First-principles data

1. Cu₂MoB₄ (Immm): r2SCAN density 7.101 g/cm³, mean distance to the nearest neighbour 1.950 Å, lattice constant a 3.041 Å, lattice constant b 3.201 Å, lattice constant c 12.79 Å, mean distance from the Cu site to its 7 nearest neighbours 2.272 Å
2. Li3AsS3Te (R3m): PBEsol lowest optical phonon at the zone centre (negative if imaginary) 56.27 cm⁻¹
3. TiZn2Al5 (C2/m), -1% biaxial strain in the (010) plane: PBEsol volume 15.5 Å³/atom
4. C5FeO5 (C2/c), at 1.5 GPa: r2SCAN+rVV10 (remark: doubtful) hole mass (harmonic mean over directions) 5.360 m_e
5. CsGeSbI6 (P-31m): HSE06 density 4.099 g/cm³, mean distance to the nearest neighbour 3.106 Å, lattice constant a 7.960 Å, lattice constant c 16.07 Å
6. CaYPTe (R3m), on the lattice of CaLaPTe: AM05+U computed band gap 0.61 eV
7. NbTaAuSb₃ (I2₁2₁2₁): PBEsol volume 20.4 Å³/atom
8. Hf₃Te (I4̄): WC computed band gap 0.00 eV